DFT results

Task: estimate the LDA result for B2 LiMg [Pm-3m] (remark: doubtful: the cell and its end members may not have kept one structure).
Answer: energy of mixing from Li and Mg in the Im-3m structure -90.62 meV/atom